teepleite (Na2H4BO4Cl) / EV93 / theoretical smallest valence-to-conduction band gap at the same k-point: 5.608 eV
K2Na4I5Cl (space group No. 12) / AM05 / theoretical smallest valence-to-conduction band gap at the same k-point: 3.686 eV
Ag2VPO6 (space group C2/m), +2% biaxial strain in the (100) plane / RS-DDH / theoretical smallest valence-to-conduction band gap at the same k-point: 3.870 eV
Be4NaP3 (space group No. 166), with the lattice vectors of NaBe4As3 / DFT-r2SCAN / theoretical smallest valence-to-conduction band gap at the same k-point: 2.266 eV
NiBaF6 (space group No. 166), under biaxial strain of +3% in the (0001) plane / DFT-PBEsol / theoretical smallest valence-to-conduction band gap at the same k-point: 1.471 eV
C6H10Cl4N4Pt (space group No. 2), external pressure of 6 GPa / v2-sregTM / theoretical smallest valence-to-conduction band gap at the same k-point: 2.664 eV
Pb2SrTe3 (space group No. 71) / DFT-r2SCAN / theoretical smallest valence-to-conduction band gap at the same k-point: 1.737 eV
ordered GaTa0.25Nb0.75O4 (space group No. 5) / DFT-r2SCAN / theoretical smallest valence-to-conduction band gap at the same k-point: 3.796 eV
Na2H4GaO4Cl (space group No. 129) / EV93 / theoretical smallest valence-to-conduction band gap at the same k-point: 4.925 eV
Mg4Ba4AsP3O2 (space group No. 38), under biaxial strain of -4.5% in the (010) plane / HSEsol / theoretical smallest valence-to-conduction band gap at the same k-point: 0.542 eV
ordered Rb0.75K0.25InBiH (space group No. 160), with the lattice vectors of Rb3KIn4Sb4H4 / DFT-HSE06 / theoretical smallest valence-to-conduction band gap at the same k-point: 0.627 eV
orthorhombic AgCNS / DFT-HSE06 / theoretical smallest valence-to-conduction band gap at the same k-point: 3.468 eV / median of the energy distribution of optical transitions: 8.134 eV
C6H14O5 (space group No. 5) / DD-r2SCANH / theoretical smallest valence-to-conduction band gap at the same k-point: 10.23 eV
VNb3O8F4 (space group No. 25) / WC / theoretical smallest valence-to-conduction band gap at the same k-point: 1.787 eV
ordered Ba0.5Sr0.5GaF5 (space group No. 44) / SOGGA / theoretical smallest valence-to-conduction band gap at the same k-point: 4.963 eV
TiSSe (space group I212121), +1% uniaxial strain along [010] / DFT-HSE06 / theoretical smallest valence-to-conduction band gap at the same k-point: 2.206 eV